DFT results

When triclinic Zr8Mo4SbO20(PO4)7 in No. 1 is calculated with HSE06 hybrid DFT, the net magnetization is 0.00 Bohr magnetons per atom.
We ran r2SCANh on triclinic YBi7Ti16O44 in No. 1 and found that its net magnetization is 0.00 Bohr magnetons per atom.
We ran r2SCAN meta-GGA on Li3Ag in Fm-3m and found that its net magnetization is 0.00 Bohr magnetons per atom.
We ran r2SCAN meta-GGA on monoclinic Hf2Nb2C3 in No. 12 and found that its net magnetization is 0.00 Bohr magnetons per atom.